Calculated properties

When CaNiRh2Ga4 (R-3m) is calculated with r2SCAN, the real part of the dielectric function at 633 nm is -7.7 and the imaginary permittivity ε″ at 633 nm is 15.
We ran r2SCAN on LuCdSn (I4/mmm) and found that its real part of the dielectric function at 633 nm is 8.4 and its imaginary permittivity ε″ at 633 nm is 20.
We ran r2SCAN on orthorhombic Sc3ZrAs4 (Cmmm) and found that its real part of the dielectric function at 633 nm is 10 and its imaginary permittivity ε″ at 633 nm is 11.
When orthorhombic Ni2MnIrO8 (Cmmm) is calculated with r2SCAN+U, the real part of the dielectric function at 633 nm is 2.0 and the imaginary permittivity ε″ at 633 nm is 9.5.
We ran r2SCAN on cubic Tb4CoCd (F-43m) and found that its real part of the dielectric function at 633 nm is 0.75 and its imaginary permittivity ε″ at 633 nm is 19.
We ran r2SCAN on Cr2Mn3Ga (P4/mmm) and found that its real part of the dielectric function at 633 nm is 0.62 and its imaginary permittivity ε″ at 633 nm is 15.
We ran r2SCAN on monoclinic Sc6BiAs2Se3 (C2/m) and found that its real part of the dielectric function at 633 nm is 5.6 and its imaginary permittivity ε″ at 633 nm is 7.3.
When Sc3Ru3AsP2 (P-62m) is calculated with r2SCAN, the real part of the dielectric function at 633 nm is 9.6 and the imaginary permittivity ε″ at 633 nm is 21.
When trigonal HfNbCAs (P-3m1) is calculated with r2SCAN, the real part of the dielectric function at 633 nm is 0.35 and the imaginary permittivity ε″ at 633 nm is 19.
When YZr7 (Fm-3m) is calculated with r2SCAN, the real part of the dielectric function at 633 nm is -5.2 and the imaginary permittivity ε″ at 633 nm is 17.
When orthorhombic La3NiPt3 (Imm2) is calculated with r2SCAN, the real part of the dielectric function at 633 nm is 1.2 and the imaginary permittivity ε″ at 633 nm is 17.
We ran r2SCAN on FeCoAlGe (F-43m) and found that its real part of the dielectric function at 633 nm is 0.51 and its imaginary permittivity ε″ at 633 nm is 21.
We ran r2SCAN on tetragonal VCuSi2 (P4/nmm) and found that its real part of the dielectric function at 633 nm is 13 and its imaginary permittivity ε″ at 633 nm is 28.
We ran r2SCAN on Au5Bi4 (I4/mmm) and found that its real part of the dielectric function at 633 nm is -11 and its imaginary permittivity ε″ at 633 nm is 29.
We ran r2SCAN+rVV10 on orthorhombic La5Ge2P2 (Cmce) and found that its real part of the dielectric function at 633 nm is 5.5 and its imaginary permittivity ε″ at 633 nm is 13.
We ran r2SCAN on hexagonal Sc3AuC (P-6) and found that its real part of the dielectric function at 633 nm is 1.9 and its imaginary permittivity ε″ at 633 nm is 14.
When LaMgAu4In2 (R-3m) is calculated with r2SCAN, the real part of the dielectric function at 633 nm is -11 and the imaginary permittivity ε″ at 633 nm is 18.
We ran r2SCAN on tetragonal BaPt4In4 (P4_2/nmc) and found that its real part of the dielectric function at 633 nm is -8.9 and its imaginary permittivity ε″ at 633 nm is 16.
We ran r2SCAN on tetragonal CaNiAgGe2 (I-4m2) and found that its real part of the dielectric function at 633 nm is 0.37 and its imaginary permittivity ε″ at 633 nm is 8.7.
When orthorhombic Sc4GaO (Cmcm) is calculated with r2SCAN, the real part of the dielectric function at 633 nm is 1.1 and the imaginary permittivity ε″ at 633 nm is 20.
We ran r2SCAN on tetragonal Ti2RhZn (P4/mmm) and found that its real part of the dielectric function at 633 nm is -2.8 and its imaginary permittivity ε″ at 633 nm is 20.
We ran r2SCAN on tetragonal La3MgAg4 (P4/mmm) and found that its real part of the dielectric function at 633 nm is -8.3 and its imaginary permittivity ε″ at 633 nm is 16.
When rhombohedral La6Ru2RhAu (R3) is calculated with r2SCAN, the real part of the dielectric function at 633 nm is 1.3 and the imaginary permittivity ε″ at 633 nm is 20.
When orthorhombic ScFe4B2 (Cmmm) is calculated with r2SCAN, the real part of the dielectric function at 633 nm is -2.8 and the imaginary permittivity ε″ at 633 nm is 19.
We ran r2SCAN on α-Sr2GeN2 and found that its real part of the dielectric function at 633 nm is 7.1 and its imaginary permittivity ε″ at 633 nm is 2.1.
We ran r2SCAN on rhombohedral Au6In2Si (R-3m) and found that its real part of the dielectric function at 633 nm is -20 and its imaginary permittivity ε″ at 633 nm is 21.
When tetragonal Sr2CaAl (P4/mmm) is calculated with r2SCAN, the real part of the dielectric function at 633 nm is -7.6 and the imaginary permittivity ε″ at 633 nm is 5.3.
When hexagonal CaNi2Al9 (P6/mmm) is calculated with r2SCAN, the real part of the dielectric function at 633 nm is 2.5 and the imaginary permittivity ε″ at 633 nm is 42.
When orthorhombic SnTe (Cmcm) is calculated with r2SCAN+rVV10, the real part of the dielectric function at 633 nm is -8.0 and the imaginary permittivity ε″ at 633 nm is 38.
When orthorhombic Y5As4S (Immm) is calculated with r2SCAN, the real part of the dielectric function at 633 nm is 9.4 and the imaginary permittivity ε″ at 633 nm is 5.8.
When hexagonal La3Pd2Ga3 (P-62m) is calculated with r2SCAN, the real part of the dielectric function at 633 nm is -9.0 and the imaginary permittivity ε″ at 633 nm is 17.
When rhombohedral AuSn2P (R-3m) is calculated with r2SCAN, the real part of the dielectric function at 633 nm is -21 and the imaginary permittivity ε″ at 633 nm is 27.